{"formula": "colquiriite-type LiSrAlF6", "xc": "r²SCAN", "calculated least direct gap [eV]": 8.38, "lab value": "optical gap 10.4 eV (optical absorption edge)"}
{"formula": "monoclinic ZnFe2F6", "sg": "P21/c", "xc": "HSE", "calculated least direct gap [eV]": 3.29}
{"formula": "K2Cu2ThSe4", "sg": "C2/m", "xc": "HSE", "calculated least direct gap [eV]": 1.55, "calculated band gap with spin-orbit coupling [eV]": 1.54, "calculated least direct gap with spin-orbit coupling [eV]": 1.54}
{"formula": "tetragonal Cs3O(NO2)", "sg": "I4cm", "xc": "HSE", "calculated least direct gap [eV]": 1.27, "calculated band gap with spin-orbit coupling [eV]": 1.24, "calculated least direct gap with spin-orbit coupling [eV]": 1.26}
{"formula": "orthorhombic LiTlUS3", "sg": "Cmcm", "xc": "HSE", "calculated least direct gap [eV]": 2.29}
{"formula": "triclinic MgNb4O10", "sg": "P1", "xc": "HSE", "calculated least direct gap [eV]": 1.33, "calculated band gap with spin-orbit coupling [eV]": 1.26}
{"formula": "monoclinic Gd3Fe4CmO12", "sg": "Pm", "xc": "r2SCAN+U", "calculated least direct gap [eV]": 2.58, "calculated band gap with spin-orbit coupling [eV]": 2.08}
{"formula": "C12H12N6O2", "sg": "P21/c", "xc": "HSE", "calculated least direct gap [eV]": 3.90, "calculated band gap with spin-orbit coupling [eV]": 3.90}